rhombohedral Pd3Rh2(10-11) surface (space group R-3m, rhombohedral), 9.4 Å slab; PET-OMat-S (machine-learned potential); γ_surf 1.79 J m⁻²
monoclinic AuCoHf2(010) surface (space group P21/m, monoclinic), 8.3 Å slab; HISS (remark: doubtful: it includes the strain energy of another functional's geometry); γ_surf 2.11 J m⁻²
orthorhombic Sn2BaTe3(110) surface (space group Pmc21, orthorhombic), 12.3 Å slab; PET-MAD-S 1.6 (machine-learned potential); γ_surf 0.34 J m⁻²
BaPt2In (space group P63/mmc), (10-10) surface, 12.0 Å film; rMS-RPBEl (remark: doubtful: it includes the strain energy of another functional's geometry); γ_surf 1.12 J m⁻²
Ti2WCu4Al (space group P21/m), (010) surface, 8.3 Å film; r²SCAN; γ_surf 2.11 J m⁻²
cubic La3Sb(311) surface (space group Pm-3m, cubic), 8.9 Å slab; r2SCAN+SOC (remark: doubtful: it includes the strain energy of another functional's geometry); γ_surf 0.84 J m⁻²
orthorhombic PdCs2S2(010) surface (space group Immm, orthorhombic), 7.4 Å slab; r2SCAN+SOC; γ_surf 0.45 J m⁻²
tetragonal InAu3Sb2(110) surface (space group I4/mmm, tetragonal), 5.6 Å slab; r2SCAN+SOC (remark: doubtful: it includes the strain energy of another functional's geometry); γ_surf 0.51 J m⁻²
CoPd3 (space group P4/mmm), (110) surface, 5.7 Å film; SevenNet-l3i5 (machine-learned potential); γ_surf 1.36 J m⁻²
trigonal V2TiBaO8(10-10) surface (space group P-3m1, trigonal), 4.8 Å slab; HSE06; γ_surf 1.81 J m⁻²
orthorhombic Al2PtBa(001) surface (space group Cmcm, orthorhombic), 14.6 Å slab; r²SCAN; γ_surf 1.00 J m⁻²
monoclinic RuLa2Ca(100) surface (space group C2/m, monoclinic), 6.3 Å slab; HSE06 (remark: doubtful: it includes the strain energy of another functional's geometry); γ_surf 0.39 J m⁻²
monoclinic BiPd2Ca2(010) surface (space group C2/c, monoclinic), 5.6 Å slab; vdW-DF (remark: doubtful: it includes the strain energy of another functional's geometry); γ_surf 0.76 J m⁻²
Ti2Ni2AlBi (space group I-42d), (110) surface, 8.3 Å film; HSE06 (remark: doubtful: it includes the strain energy of another functional's geometry); γ_surf 1.82 J m⁻²
cubic InPd2Ti(110) surface (space group Fm-3m, cubic), 9.0 Å slab; r2SCAN+rVV10+SOC (remark: doubtful: it includes the strain energy of another functional's geometry); γ_surf 1.69 J m⁻²
Mn3Rh2Pt (space group P-3m1), (10-10) surface, 7.4 Å film; vdW-DF2 (remark: doubtful: it includes the strain energy of another functional's geometry); γ_surf 1.72 J m⁻²
tetragonal Ru5CrSi4(101) surface (space group P4/mmm, tetragonal), 8.5 Å slab; PBEsol (remark: not the ground state); γ_surf 2.96 J m⁻²
orthorhombic Cu2LiKCl4(001) surface (space group I222, orthorhombic), 16.0 Å slab; LDA; γ_surf 0.20 J m⁻²
orthorhombic Au3Zr(100) surface (space group Pmmn, orthorhombic), 7.2 Å slab; HSE06 (remark: doubtful: it includes the strain energy of another functional's geometry); γ_surf 1.42 J m⁻²
WMoRu6 (space group P-3m1), (10-10) surface, 9.4 Å film; r2SCAN+SOC (remark: doubtful: it includes the strain energy of another functional's geometry); γ_surf 3.01 J m⁻²
HfNb2C3 (space group P-3m1), (10-10) surface, 5.5 Å film; r2SCAN+SOC; γ_surf 3.74 J m⁻²
orthorhombic BiIn2Te(001) surface (space group Cmcm, orthorhombic), 9.2 Å slab; HSE06 (remark: doubtful: it includes the strain energy of another functional's geometry); γ_surf 0.23 J m⁻²
monoclinic ordered CdS0.75Se0.25(010) surface (space group C2/m, monoclinic), 5.8 Å slab; HSE06 (remark: doubtful: it includes the strain energy of another functional's geometry); γ_surf 0.76 J m⁻²
monoclinic CdAs2(100) surface (space group P21/c, monoclinic), 9.6 Å slab; r²SCAN; γ_surf 0.34 J m⁻²